{"compound": "(130) Hf3PdN surface", "space_group": "Cmcm, #63", "method": "DFT-r2SCAN", "surface energy σ [J/m^2]": 1.94}
{"compound": "SrMg6Sn2", "space_group": "P4/mmm", "method": "DFT-r2SCAN", "net magnetic moment μ [μB/atom]": 0.00}
{"compound": "(11-2) HfTi2O6 surface", "space_group": "C2/m, #12", "method": "r2SCAN+rVV10", "remark": "perhaps lowered by a distortion", "surface energy σ [J/m^2]": 1.22}
{"compound": "KPb2(CO3)2F", "space_group": "P63/mmc", "method": "r2SCAN+rVV10", "modulus of rigidity [GPa]": 24, "tensile modulus [GPa]": 63}
{"compound": "ordered CdGeAs1.5P0.5", "space_group": "C2, #5", "system": "Ti incorporated on the Ge sublattice (Ti_Ge)", "method": "the study of a defect in HSE06 (with r2SCAN+rVV10's lattice and size correction)", "HSE06 defect acceptor level above the VBM [eV]": 0.76, "deepest defect level from the nearest band edge (HSE06) [eV]": 0.08}
{"compound": "U2Pt2Cd", "space_group": "P4/mbm, #127", "system": "neutral U vacancy (V_U), in the uranium-rich limit", "method": "DFT-r2SCAN", "formation enthalpy [eV]": 2.78}
{"compound": "Fe9O10", "space_group": "P-1", "experimental value": "Fe0.9O (alloy, Fm-3m): saturation magnetisation 0.276 T (low temperature, anomalous ferromagnetic-like off-stoichiometric sputtered film, antiferromagnetic in bulk, SQUID magnetometry)", "method": "r2SCAN+U", "highest magnetic moment on any atom [μ_B]": 3.93, "magnetic polarization J [T]": 0.35, "energy by which FM order is favored over the best competing order [meV per magnetic atom]": -45}
{"compound": "1T-CrTe2", "space_group": "P-3m1", "method": "r2SCAN+U+rVV10", "formation energy [eV atom⁻¹]": -0.25}
{"compound": "CoPt7N16", "space_group": "R-3, #148", "method": "DFT-r2SCAN", "modulus of rigidity [GPa]": 193, "tensile modulus [GPa]": 479}
{"compound": "rock-salt VC", "space_group": "Fm-3m", "system": "(100) surface, slab: large", "method": "the study of adsorption in HSE06+D4 (starting from r2SCAN's structures)", "O adsorption energy (HSE06+D4) [eV]": 0.655}
{"compound": "(01-12) anti-CdI2-type Ta2C surface", "method": "DFT-r2SCAN", "electron work function [eV]": 3.71}
{"compound": "In2GeS", "space_group": "I-42d, #122", "system": "temperature: 300, doping: 20", "method": "a constant relaxation time in r2SCAN with spin-orbit coupling", "p-type Seebeck coefficient S (CRTA, p = 10²⁰ cm⁻³, T = 300 K) [μV/K]": 246}
{"compound": "AlSiCN", "space_group": "P3m1, #156", "method": "r2SCAN+rVV10", "density ρ [g/cm3]": 3.26, "E_hull (compound itself excluded from the hull) [meV per atom]": 40, "cohesive energy of the solid [eV atom⁻¹]": 6.23}
{"compound": "(100) Li surface", "space_group": "Fm-3m, #225", "method": "DFT-r2SCAN", "remark": "on (100)", "r2SCAN activation energy for dissociation of adsorbed H2O [eV]": 0.27, "r2SCAN dissociative adsorption energy of H2O (adjacent fragments) [eV]": -3.09, "E_TS(H2O dissociation, r²SCAN) [eV]": -0.388}
{"compound": "Ca5Zr3F22", "space_group": "P2_12_12, #18", "method": "r2SCAN+rVV10", "formation energy [eV atom⁻¹]": -4.22}
{"compound": "Te2SeO7", "space_group": "Pmn2_1, #31", "method": "r2SCAN+rVV10", "formation energy [eV atom⁻¹]": -0.95}
{"compound": "Hg8Zn7SnO16", "space_group": "C2/m, #12", "method": "r2SCANh", "density ρ [g/cm3]": 9.26, "E_hull (compound itself excluded from the hull) [meV per atom]": 102}
{"compound": "LaPtAl4", "space_group": "Cmcm", "method": "r2SCAN+rVV10", "bulk modulus B [GPa]": 93}
{"compound": "ScFeCo2", "space_group": "R-3m", "system": "(0001) surface", "method": "DFT-r2SCAN", "electron work function [eV]": 3.14}
{"compound": "Y3ZrO6", "space_group": "R3", "system": "no spin", "method": "DFT-r2SCAN", "V/N [A^3/atom]": 14.4}
{"compound": "Ca2AsI", "space_group": "R-3m", "method": "DFT-r2SCAN", "modulus of rigidity [GPa]": 22, "tensile modulus [GPa]": 53}
{"compound": "Ag8GaRh7S16", "space_group": "C2/m, #12", "method": "r2SCANh", "V/N [A^3/atom]": 19.3}
{"compound": "(10-14) Sc2C surface", "space_group": "R-3m, #166", "method": "DFT-r2SCAN", "electron work function [eV]": 3.07}
{"compound": "Bi12NiIn3O28", "space_group": "P1", "method": "DFT-r2SCAN", "remark": "the magnetic order is undecided", "highest magnetic moment on any atom [μ_B]": 0.87, "magnetic polarization J [T]": 0.02, "energy by which FM order is favored over the best competing order [meV per magnetic atom]": -1}
{"compound": "Cu3Te2", "space_group": "P4mm, #99", "method": "DFT-r2SCAN", "bulk modulus B [GPa]": 65}
{"compound": "Sr8Sb4OF2", "space_group": "I4/mmm, #139", "method": "r2SCAN+rVV10", "modulus of rigidity [GPa]": 30, "tensile modulus [GPa]": 74}
{"compound": "(013) CaMgPb surface", "space_group": "Pnma, #62", "method": "DFT-r2SCAN", "electron work function [eV]": 3.52}
{"compound": "(041) Sc2Co3Ge5 surface", "space_group": "Cmc2_1, #36", "system": "non-spin-polarized", "method": "DFT-r2SCAN", "surface energy σ [J/m^2]": 1.39}
{"compound": "Sc5AsSe4", "space_group": "Immm, #71", "method": "DFT-PBEsol", "modulus of rigidity [GPa]": 48, "tensile modulus [GPa]": 122}
{"compound": "Tm6WO12", "space_group": "R-3, #148", "method": "r2SCAN+rVV10", "modulus of rigidity [GPa]": 81, "tensile modulus [GPa]": 211}
{"compound": "La4Pd3Sn", "space_group": "Pmm2, #25", "system": "Si interstitial (Si_i)", "method": "DFT-r2SCAN", "remark": "with one Pd atom pushed out of its site", "ΔV on adding one Si atom [Å3]": 21.1}
{"compound": "Ba2WO5", "space_group": "Pnma", "method": "DFT-r2SCAN", "electron band mass [mₑ]": 1.58}